Calculated properties

Compound & Space group & System & Theory & Remark & Result \\
\hline
a-GaZnO (Ga:Zn = 2:1) & - & 96 O atoms, defect-free, quenched sample 4 & DFT (r2SCAN) & such values missed their lab check; a learned potential made the glass & mean size of the quadrupole coupling C_Q of ¹⁷O (over all) 4.74 MHz; mean size of the quadrupole coupling C_Q of ¹⁷O (over the 4 bonded to 2 metals) 4.85 MHz; mean size of the quadrupole coupling C_Q of ¹⁷O (over the 80 bonded to 3 metals) 5.10 MHz; mean size of the quadrupole coupling C_Q of ¹⁷O (over the 12 bonded to 4 metals) 2.31 MHz \\
α-quartz SiO$_{2}$(0001) carrying 9.7 F per nm² & - & etch step (*O)SiF3 + Cl(g) → *O• + SiClF3(g) (Cl• breaking the last Si-O back bond, from the Si side; once the site has reacted with 1 HF), 1.44 nm² cell & HSE06-D3(BJ)//r2SCAN+rVV10 with a ωB97M-V cluster correction & r2SCAN+rVV10 missed its lab check on barriers; semilocal DFT tends to lower or remove radicals' barriers; without the halogen atom's spin-orbit coupling & transition-state energy (relative to the separated reactants) 1.60 eV \\
w-ZnO with 8.33% Se on the anion sublattice & - & stress-free, Zn48O44Se4 cell, uniform polarization reversal through the layered hexagonal structure & HSE06 on r2SCAN+rVV10 geometries & not checked against measurements & switching barrier 190.7 meV per formula unit \\
0.5 ML O(3-fold hollow)/Mo(110)-(2×1) & - & surface Mo atom (bonded to O and 10 Mo, and to C of the adsorbate; 1.1 Å below the adsorbate-free surface's top heavy atom) beside intact adsorbed tricarbonyl(1,3-cyclohexadiene)ruthenium, coverage 0.89 per nm² & r2SCAN ΔSCF on r2SCAN+rVV10 geometries & its lab check passed, but had no case like this; a bond of the surface opens & core-level Mo 3d5/2 binding energy (from the Fermi level, calibrated to one measured line) 227.92 eV; core-level Mo 3d5/2 binding-energy shift (relative to the substrate's own line) 0.02 eV; initial-state part of the Mo 3d5/2 shift (relative to the substrate's own line) 0.11 eV; final-state (screening) part of the Mo 3d5/2 shift (relative to the substrate's own line) -0.09 eV \\
diniobium nitride & P$\bar{3}$1m, no. 162 & vacancy-assisted In migration, on Nb's site, paired with a vacancy of Nb, rich limits set by the pure elements or spontaneous vacancies, ignoring other compounds & RPBE on r2SCAN geometries & the same calculation in r2SCAN missed its lab check; diffusion in real samples may be far faster & activation energy of diffusion with equilibrium vacancies (Nb-rich) 5.50 eV; activation energy of diffusion with equilibrium vacancies (N-rich) 4.28 eV \\
a-GaZnO (Ga:Zn = 1:1) & - & Ga atom (bonded to 4 O at 1.81 to 1.92 Å) (the 2nd highest in coupling of 6 such), defect-free, quenched sample 3 & DFT (r2SCAN) & such values missed their lab check; a learned potential made the glass & quadrupole coupling C_Q of ⁷¹Ga 13.9 MHz; field-gradient asymmetry η 0.87 \\
gas-phase intermediate on the protolysis route from MoOCl$_{3}$ + N$_{2}$H$_{4}$ to MoO(NH$_{2}$NH)Cl$_{2}$ + HCl & - & doublet, whose only reacting bonds are the old H-N and the new Mo-N, off the path & ωB97X-D3(BJ) & - & H-Cl distance (bond that the reaction forms) 1.89 Å; H-Cl Mayer bond order (bond that the reaction forms) 0.31 \\
boron arsenide & F$\bar{4}$3m, no. 216 & substitutional Cd on the B site at the B-core 30° Shockley partial, Burgers vector 1/6⟨112⟩, line along ⟨110⟩, glide plane (111), core structure: glide set, with its core atoms paired along the line, one defect per 13.5 Å of line & DFT (r2SCAN) & this method missed its lab check in Si; the clean dislocation would itself be charged; includes the potential of a charged line, which depends on the cell & binding energy to the dislocation (positive if they attract, charge -1) 1.03 eV \\
monoclinic zirconium dioxide & - & point defect O$_{\mathrm{i}}$, net spin 0 μB at charge +2 and 1 μB at charge +1 & HISS & a lower electronic state was found; one charge is never the lowest (negative U); the carrier changes its orbital on the way; the host also self-traps holes; such barriers missed their lab check, and real ones can be far lower & classical capture barrier from the configuration-coordinate curves (hole capture at charge +1) 0.18 eV; Marcus capture barrier (hole capture at charge +1) 0.24 eV \\
α-aluminum oxide & - & Zr$_{\mathrm{Al}}$–Cl$_{\mathrm{O}}$ pair, charge 0, spin 1, about C1 symmetry, nucleus: O with 3 Al at 1.82 to 1.95 Å and 1 Zr at 2.31 Å, 2.31 Å from the atom with the most spin & PBEsol on HSE06 geometries & the ground state is unsure & isotropic ¹⁷O hyperfine coupling a -10.3 MHz; axial ¹⁷O hyperfine coupling b (A∥ = a + 2b) -1.51 MHz; net spin on the atom (in its Voronoi cell) 0.041 electrons \\
clean p(2×2)-reconstructed Si$_{0.5}$Ge$_{0.5}$(100) surface with asymmetric dimers & - & surface Si atom (bonded to Si and 2 Ge, and to F of the adsorbate; 0.5 Å below the adsorbate-free surface's top heavy atom; one of 2 alike) beside reacted WF6 (split into F5W (on Ge and Si) and F (on Si)), coverage 0.82 per nm² & r2SCAN ΔSCF on r2SCAN+rVV10 geometries & its lab check passed, but had no case like this; one random arrangement of the alloy; other products may be lower & initial-state part of the Si 2p3/2 shift (relative to the substrate's own line) 0.68 eV \\
3C-silicon carbide & F$\bar{4}$3m, no. 216 & point defect Be$_{\mathrm{Si}}$, 3C polytype, charge -1, spin 1/2, about C3v symmetry, nucleus: Si with 4 C at 1.88 to 1.89 Å, 4.64 Å from the atom with the most spin, mean of 3 alike & PBEsol on HSE06 geometries & - & net spin on the atom (in its Voronoi cell) 0.005 electrons \\
MgO & Fm-3m & B on Mg's site next to Ga on Mg's site, in its lowest form at each charge & hybrid DFT (HSE06) & not checked against measurements & relaxation volume (charge 0) 14.1 Å³; slope of the formation energy with tensile biaxial strain in the (001) plane (charge 0, minimum over orientations) -241 meV/%; slope of the formation energy with tensile biaxial strain in the (001) plane (charge 0, maximum over orientations) -117 meV/%; slope of the formation energy with tensile strain under uniaxial stress along [110] (charge 0, minimum over orientations) -145 meV/%; slope of the formation energy with tensile strain under uniaxial stress along [110] (charge 0, maximum over orientations) 34 meV/% \\
a-GaZnO (Ga:Zn = 1:2) & - & O atom (bonded to 1 Ga and 2 Zn; 2.14 Å from the defect) at an O vacancy with one H 4.0 Å away (charge -1; as H on metal; the missing O was bonded to 1 Ga and 2 Zn; the metals nearest to the vacant site are Zn at 1.4 Å, Zn at 1.7 Å, Ga at 2.1 Å, Ga at 3.1 Å and Zn at 3.2 Å) & HSE06 on r2SCAN geometries & such values missed their lab check; a learned potential made the glass; metals trap two of the electrons, and in HSE06 such forms are almost never as stable as charge +1 & quadrupole coupling C_Q of ¹⁷O 5.43 MHz \\
CH$_{3}$C(O)CHC(CH$_{2}$)O(ads) → CH$_{3}$C(O)CHCCH$_{2}$(ads) + O(ads) on Si-terminated PtSi(011), axes b < a < c, at an Si precoverage of 15.8 nm⁻² & - & 1.58 nm² cell & harmonic transition-state theory on RPBE//rev-vdW-DF2 & the surface itself rearranges; the layer rearranges into a higher form than its reference, and a lower one may exist; the search may have missed a lower arrangement of the layer; the barrier may be too low, as DFT didn't follow the whole path & log10 of the forward rate constant in s⁻¹ (200 °C) 7.9; log10 of the forward rate constant in s⁻¹ (300 °C) 8.9; log10 of the forward rate constant in s⁻¹ (400 °C) 9.7; log10 of the backward rate constant in s⁻¹ (300 °C, per site at unit coverages) 5.0 \\
amorphous HfO$_{2}$/amorphous In$_{2}$O$_{3}$ heterostructure & - & In atom (bonded to 5 O at 2.17 to 2.27 Å and 1 N at 2.20 Å; bonded to the added N; 2.1 Å into the amorphous In2O3 from the interface) at an O vacancy with added N (charge -1; at the interface) in a stack & hybrid DFT (HSE06) & one small model of the interface & intrinsic-atomic-orbital (IAO) charge of In (ground state) 1.14 e \\
BaZrO$_{3}$ perovskite with 1 Mg on Zr sites and 1 oxygen vacancy per 8 f.u. & - & lowest arrangement found, stress-free, space group Cm, pseudocubic axes a ≤ b ≤ c & DFT-PBEsol & not checked against measurements & lattice constant a 4.162 Å; lattice constant b 4.162 Å; lattice constant c 4.176 Å; volume per formula unit 72.34 Å³; mean bond angle at the anions that join octahedra 170.6 degrees; largest deviation of a cell angle from 90° 0.1 degrees \\
TiO$_{2}$(001) (anatase, hydroxylated, terminal OH at 4.7 nm⁻²) & - & Cl atom (bonded to Ti; accepting an H bond from O; one of 2 alike) of intact adsorbed TiCl4, coverage 0.78 per nm² & HSE06 ΔSCF on r2SCAN+rVV10 geometries & its lab check passed, but had no case like this; the real surface's full reconstruction is left out; a bond of the surface opens & core-level Cl 2p3/2 binding energy (from the vacuum level of the adsorbate-free surface, calibrated to one measured line) 204.39 eV \\
β-Si$_{3}$N$_{4}$(0001) surface terminated with 6.0 NH$_{2}$ and 6.0 NH per nm² & - & band of the wag of H bonded to two B (mixed with the twist of BH2 bonded to B and N; wag of BH2 bonded to B and N; one mode per cell) at the reacting site after the step N-H* + B2H6 → N-B2H5* + H2, 1.5 nm² cell & r2SCAN+rVV10 & not checked against measurements; the product may have lower forms & infrared intensity (per cell, field normal to the surface) 17 km/mol \\
oxidation by aqueous H$_{2}$O$_{2}$ of the Si–Si bond in silicon modeled as a SiH$_{2}$(SiH$_{3}$)–SiH$_{3}$ cluster & - & 1 further explicit water, etchant at 1 mol/L, multistep oxidation & ωB97M-V/SMD//B3LYP-D4 & this method missed its lab check & gas-phase electronic part of the Gibbs energy barrier at 25 °C 123.8 kJ/mol; continuum solvation part of the Gibbs energy barrier at 25 °C -38.4 kJ/mol; zero-point part of the Gibbs energy barrier at 25 °C 2.7 kJ/mol; thermal enthalpy part of the Gibbs energy barrier at 25 °C -2.6 kJ/mol; entropic (-TΔS) part of the Gibbs energy barrier at 25 °C 51.6 kJ/mol \\
the aqueous cleavage of the Si-Ge bond of SiH2(GeH3)-GeH3 (a cluster model of SiGe) by OH⁻ & - & 4 further explicit waters, etchant at 1 mol/L, associative path & ωB97M-V/SMD//B3LYP-D4 & this method missed its lab check & electronic energy of the reactant complex relative to the separated reactants -23.8 kJ/mol; electronic energy of the first transition state relative to the separated reactants (Si-O forms) -12.5 kJ/mol; electronic energy of the first intermediate relative to the separated reactants (adduct) -37.0 kJ/mol; electronic energy of the second intermediate relative to the separated reactants (with the bond broken and a new group on the center) -53.0 kJ/mol; electronic energy of the third transition state relative to the separated reactants (H transfer) -19.5 kJ/mol; electronic energy of the product complex relative to the separated reactants -108.9 kJ/mol \\
diffusion of the interstitial N along the coincidence interface of C54 TiSi2(001) with Ta-terminated WC-type TaN(0001) & - & matched at 7:19 surface cells, rotated by 4.2°, TaN strained by -1.2% and -1.8%, with a the shortest axis and c the longest & DFT (r2SCAN) & this method missed its lab check; an idealized interface; the host has moments that may be an artifact; not relaxed in its magnetic state & segregation energy from the same defect in bulk TiSi2 (negative if bound) -2.29 eV \\
monoclinic (P21/c) HfO$_{2}$ with S on 6.25% of the anion sites & - & stress-free, Hf32O60S4 cell & r2SCAN+rVV10 & not checked against measurements & calculated band gap (counting any defect levels) 2.99 eV \\
5-layer stack of WS$_{2}$ in AbA CaC AbA CaC AcA stacking & - & sites lettered from the bottom, anions in capitals & optB86b-vdW & not checked against measurements; this method probably binds layers somewhat too strongly & interlayer binding energy (per interface) 25.18 meV/Å² \\
reaction Ni(Cp)* + H* → Ni* + CpH* on Al-terminated NiAl(100) & - & - & rev-vdW-DF2 & this method puts whole depositions too far uphill & reaction energy (each species adsorbed separately) 0.09 eV \\
CH$_{3}$OH* → CH$_{3}$* + OH* on PF$_{3}$-precovered Rh(111) (3.0 PF$_{3}$/nm²) & - & 1.01 nm² cell & harmonic transition-state theory on r2SCAN+rVV10//rev-vdW-DF2 & the same calculation in rev-vdW-DF2 missed its lab check on clean surfaces' barriers; the slab's lower magnetic state isn't used & log10 of the forward rate constant in s⁻¹ (200 °C) -6.4; log10 of the forward rate constant in s⁻¹ (300 °C) -3.0; log10 of the forward rate constant in s⁻¹ (400 °C) -0.6; log10 of the backward rate constant in s⁻¹ (300 °C, per site at unit coverages) -6.5; log10 of the reaction probability per collision from the gas (300 °C, if the layer doesn't block it) -11.5 \\
electron-impact cracking of Cr(CO)$_{5}$(N$_{2}$) gas to Cr(CO)$_{5}$⁺ + N$_{2}$ + 2e⁻ & - & - & ωB97M-V//ωB97X-D3(BJ) & far from the other functionals; a ground state's spin is unsure & thermochemical threshold energy at 0 K 8.25 eV \\
S substituting for Si at the (211) twin boundary in C11b WSi2 & - & substituting for Si 2.0 Å from the boundary plane, one solute atom per 0.85 nm² & DFT (r2SCAN) & not checked against measurements & segregation energy from a substitutional site in bulk WSi2 (negative if bound) -0.16 eV \\
short-circuited capacitor of tetragonal P4mm KNbO$_{3}$(001) with TiN(001) electrodes & - & 16 cation planes thick, ending in NbO2 below and KO above, rock-salt TiN strained to fit the film, started as one domain, polarized toward the top interface, polarity named as it started, planes counted from the interface that the polarization points away from & r2SCAN+rVV10 & not checked against measurements; the electrode is strained by up to 6.0%; the film split into two opposed domains, so its polarization and field are only means & out-of-plane polar cation-anion offset in cation plane 7 0.06 Å; out-of-plane polar cation-anion offset in cation plane 8 0.02 Å; out-of-plane polar cation-anion offset in cation plane 9 -0.02 Å; out-of-plane polar cation-anion offset in cation plane 10 -0.04 Å; out-of-plane polar cation-anion offset in cation plane 11 -0.10 Å; out-of-plane polar cation-anion offset in cation plane 12 -0.09 Å \\
gaseous SiMe(vinyl) & - & name: methyl(vinyl)silicon & G0W0@ωB97X-D3(BJ)//ωB97X-D3(BJ) & - & binding energy of occupied level 7 (counted from the highest, with levels of like energy grouped) 16.5 eV; binding energy of occupied level 8 (counted from the highest, with levels of like energy grouped) 19.2 eV \\
a-InZnO (In:Zn = 5:1) & - & O atom (bonded to 3 In and 1 Zn; to 2 In and 1 Zn without the defect; 3.17 Å from the defect) at interstitial H (charge -1; as a hydroxyl; nearest metals Zn at 2.4 Å, Zn at 2.4 Å, Zn at 2.5 Å, In at 2.5 Å and In at 3.1 Å) & DFT (r2SCAN) & such values missed their lab check; a learned potential made the glass; metals trap two of the electrons, and in HSE06 such forms are almost never as stable as charge +1; includes a lasting rearrangement of the glass & quadrupole coupling C_Q of ¹⁷O -1.80 MHz; field-gradient asymmetry η 0.83 \\
a-InZnO (In:Zn = 1:2) & - & O atom (neighbours Zn at 1.94 Å (which has 4 O), Zn at 2.03 Å (5 O), In at 2.11 Å (5 O), Zn at 2.11 Å (3 O); 2.76 Å from the defect) at interstitial H (charge -1; as H on metal; nearest metals Zn at 1.6 Å, Zn at 1.9 Å, In at 2.2 Å, Zn at 3.0 Å and In at 3.4 Å) & LAK ΔSCF on r2SCAN geometries & not checked against measurements; a learned potential made the glass; usually not the lowest form at this charge; without the cell's charged background, about 0.2 eV higher per unit of positive charge & core-level O 1s binding-energy shift (relative to its element's mean in the defect-free film) 0.11 eV \\